ZrVBr6 [P-31m] by r2SCAN+U+rVV10 shifted to the HSE06 gap -> n(E ⊥ c) at 589 nm 2.08, nc(589 nm) 2.58
C12H9BrClN3O3 [Cc] by r2SCAN+rVV10 -> ΔE_hull 416 meV per atom, energy of cohesion 4.90 eV atom⁻¹, mass per unit volume 1.92 g/cm^3
RbCrSnO4 [Pm] by r2SCAN+U -> absolute local spin moment on Cr including SOC 2.49 Bohr magnetons
CoNbZr [Fmmm] by DFT-r2SCAN -> zirconium electric field gradient (Vzz) -10.7 ×10²¹ V/m², asymmetry parameter of the electric field gradient at Zr 0.93, Zr quadrupolar coupling magnitude 45.4 MHz, highest Zr NQR frequency 12.2 MHz, niobium electric field gradient (Vzz) 4.61 ×10²¹ V/m², asymmetry parameter of the electric field gradient at Nb 0.08
Al2VTa [P4/mmm] by DFT-r2SCAN -> bandwidth of hyperbolic dispersion 0.00 eV, absorptive part ε2 of the interband dielectric function averaged from 800 to 2500 nm 51
Ba5AcS6 [C2/m] by r2SCAN+rVV10 -> ε″ (interband, 3 eV) 0.03, ε″ (interband, 5 eV) 3.2
Sn2ZnAu8 [C2/m] by DFT-r2SCAN -> 5p orbital population per Sn atom (occupied states) 2.7, Sn 5p-band center vs. EF (occupied states) -3.85 eV
TlHgMn2Cl8 [P-1] by r2SCAN+U+rVV10 -> formation energy per atom -1.14 eV atom⁻¹
IrCa2Ge2 [P4/mbm] by DFT-r2SCAN -> DOS at EF with SOC 0.32 per eV per atom
SnTl3Na3Cl8 [R-3m] by r2SCAN+rVV10 shifted to the HSE06 gap -> E_onset (direct absorption, α = 1/μm) 3.93 eV, calculated offset of the absorption onset above the band gap 0.78 eV, E_onset (direct absorption, α = 10/μm) 4.62 eV, absorption coefficient at 589 nm from direct transitions 0.00 per μm, ideal solar cell efficiency η (thickness L = 0.5 μm, direct absorption) 0.1 %
InAlS2 [I4/mcm] by DFT-r2SCAN -> shortest Al–S bond length 2.26 Å, nearest-neighbour spacing d(In–In) 2.92 Å
Cu4ZrSc2Ge4 [Immm] by DFT-r2SCAN -> ħω_p 3.11 eV, Fermi-surface rms average of vF 4.55 ×10⁵ m/s, bulk resistivity × electron mean free path 26.5 ×10⁻¹⁶ Ω m², ωp,min 2.47 eV, maximum Drude plasma frequency 3.49 eV, resistivity–mean free path product along the best axis 22.9 ×10⁻¹⁶ Ω m²